| Crystal | System | Theory | Remark | Result |
|---|---|---|---|---|
| hexagonal La<sub>2</sub>O<sub>3</sub> | B in an interstitial position | DD-RSH-CAM | r2SCAN misplaces the host's 4f levels; a lower state may be missing; the host's gap may be too wide; this method missed its lab check | (3+/-) level relative to the valence band maximum 4.84 eV; (3+/-) level's depth below the conduction band minimum 1.44 eV; (-/3-) level relative to the valence band maximum 5.07 eV; (-/3-) level's depth below the conduction band minimum 1.21 eV |
| C-type Dy<sub>2</sub>O<sub>3</sub> | Cl in an interstitial position | DD-RSH-CAM | a lower state may be missing; the guest may have taken a host atom's site; the host's gap may be too wide; this method missed its lab check; 4f levels left out | (+/0) level relative to the valence band maximum 2.18 eV; (+/0) level's depth below the conduction band minimum 4.56 eV; (0/-) level relative to the valence band maximum 2.68 eV; (0/-) level's depth below the conduction band minimum 4.06 eV |
| O on Te's site in free-standing monolayer 2H-MoTe2 | - | r2SCAN+rVV10 | such values missed their lab check | (0/-) level relative to the valence band maximum 1.34 eV; (0/-) level's depth below the conduction band minimum -0.16 eV; CTL (0/-1) w.r.t. vacuum -3.74 eV |
| GaSb | P dopant on a Ga site | DD-RSH-CAM | an unsure finite-size correction; spin-orbit coupling matters here, and is left out | (+/0) level relative to the valence band maximum 0.45 eV; (+/0) level's depth below the conduction band minimum 0.56 eV |